Task: estimate the r²SCAN+rVV10 result for ordered W0.25Mo0.75Se2 (0001) (space group P-6m2).
Answer: semilocal electron affinity χ = E_vac − EC 4.20 eV and semilocal ionisation potential IP = E_vac − EV 4.96 eV

Task: estimate the r²SCAN+rVV10 result for Cr2Ge3O12 (001) (space group I-4).
Answer: semilocal electron affinity χ = E_vac − EC 6.29 eV and semilocal ionisation potential IP = E_vac − EV 9.27 eV

Task: estimate the r²SCAN+rVV10 result for the (100) surface of GaSbO4 (space group I41md).
Answer: semilocal electron affinity χ = E_vac − EC 6.44 eV and semilocal ionisation potential IP = E_vac − EV 8.22 eV

Q: What does r²SCAN+rVV10 give for the (010) surface of Rb2K4Mg3Si3Te6Se6 (space group C2) (remark: from the mean of two faces 0.7 eV apart; about 0.4 eV less on a face of like energy)?
A: The semilocal electron affinity χ = E_vac − EC is 2.46 eV and the semilocal ionisation potential IP = E_vac − EV is 4.74 eV.

Task: estimate the r²SCAN+rVV10 result for Al2AsGa3O10 (010) (space group Pmn21).
Answer: semilocal electron affinity χ = E_vac − EC 5.19 eV and semilocal ionisation potential IP = E_vac − EV 9.00 eV

Task: estimate the r²SCAN+rVV10 result for H2O6Sc2SeY2 (010) (space group Cmmm) (remark: the crystal distorts in a learned potential).
Answer: semilocal electron affinity χ = E_vac − EC 0.91 eV and semilocal ionisation potential IP = E_vac − EV 3.05 eV

Q: What does r²SCAN+rVV10 give for ClH2HgN (001) (space group Pmma) (remark: about 0.5 eV less on a face of like energy)?
A: The semilocal electron affinity χ = E_vac − EC is 3.23 eV and the semilocal ionisation potential IP = E_vac − EV is 6.12 eV.

Q: What does r²SCAN+rVV10 give for C2CaN2S2 (100) (space group C2/c)?
A: The semilocal electron affinity χ = E_vac − EC is 3.00 eV and the semilocal ionisation potential IP = E_vac − EV is 6.78 eV.

Task: estimate the r2SCAN result for Ga2GeN4Zn (110) (space group I-42m).
Answer: semilocal electron affinity χ = E_vac − EC 4.05 eV and semilocal ionisation potential IP = E_vac − EV 6.16 eV

Q: What does r²SCAN+rVV10 give for the (021) surface of Ni2V2O7 (space group C2/m) (remark: about 0.8 eV less on a face of like energy)?
A: The semilocal electron affinity χ = E_vac − EC is 5.88 eV and the semilocal ionisation potential IP = E_vac − EV is 7.49 eV.

Task: estimate the r²SCAN+rVV10 result for BiIO3Te (100) (space group P21/c).
Answer: semilocal electron affinity χ = E_vac − EC 3.76 eV and semilocal ionisation potential IP = E_vac − EV 6.49 eV

Task: estimate the r²SCAN+rVV10 result for BiF13O3Zn7 (4-10) (space group P-1) (remark: about 0.6 eV less on a face of like energy).
Answer: semilocal electron affinity χ = E_vac − EC 7.08 eV and semilocal ionisation potential IP = E_vac − EV 8.17 eV

Task: estimate the r²SCAN+rVV10 result for Ca4InLi2O8Tl (20-1) (space group P2) (remark: a learned potential puts a cut that couldn't be used 0.39 J/m² lower).
Answer: semilocal electron affinity χ = E_vac − EC 3.08 eV and semilocal ionisation potential IP = E_vac − EV 5.55 eV

Task: estimate the r²SCAN+rVV10 result for Ba6Na4Rb2Sr3Te12 (001) (space group P4/mmm) (remark: from the mean of two faces 1.6 eV apart).
Answer: semilocal electron affinity χ = E_vac − EC 1.79 eV and semilocal ionisation potential IP = E_vac − EV 3.65 eV

Q: What does r²SCAN+rVV10 give for the (11-1) surface of Ba3RuO6 (space group P21/c) (remark: from the mean of two faces 0.6 eV apart; about 0.7 eV more on a face of like energy)?
A: The semilocal electron affinity χ = E_vac − EC is 3.73 eV and the semilocal ionisation potential IP = E_vac − EV is 3.84 eV.

Measurements on C (graphene) find an electron affinity of 4.71 eV (bilayer graphene, nominal value). Measurements on C70 (fullerite) find an ionisation energy of 6.4 eV (UPS).
Task: estimate the r²SCAN+rVV10 result for a (10-14) slab of rhombohedral C60 polymer (C).
Answer: semilocal electron affinity χ = E_vac − EC 4.45 eV and semilocal ionisation potential IP = E_vac − EV 5.24 eV